CdNi(SO₄)₂ (No. 164) by r2SCAN+U -> E(VB) − E(VB−1) in the spin channel of the valence-band maximum 0.05 eV
Li4CrGeO6 (C2) by r2SCAN+U -> Ge quadrupolar coupling constant CQ (absolute value) 20.6 MHz, max. NQR freq. (Ge) 3.43 MHz
C₁₀H₁₂N₂O₂ (No. 2) by r2SCAN+rVV10 -> C24 0.1 GPa, C25 0.4 GPa, C26 -1.4 GPa, C34 1.2 GPa, C35 -4.0 GPa, C36 -0.8 GPa
La-Rh-Ir compound La₃RhIr (No. 12) by r2SCAN meta-GGA -> volume 30 Å3/atom